Within PBEsol+D3(BJ), the AgZnGaTe3(010) surface [Cm, no. 8] (slab thickness = 10.8 Å) (remark: doubtful: it includes the strain energy of another functional's geometry) is found to have a surface energy of 0.5 J/m2.

the R-Nb2O5(010) surface [C2/m, no. 12] (slab thickness = 7.6 Å) was studied in MACE-MPA-0 (machine-learned potential), where its surface energy equals 0.6 J/m2.

the Sc4Pd5Ag(110) surface [P4/mmm, no. 123] (slab thickness = 7.0 Å) was studied in PET-OMat-S (machine-learned potential), where its surface energy equals 1.1 J/m2.

Within WC, the (010) surface of InAl2Sb3 [Cc] (13.3 Å film) (remark: doubtful: it includes the strain energy of another functional's geometry) is found to have a surface energy of 0.5 J/m2.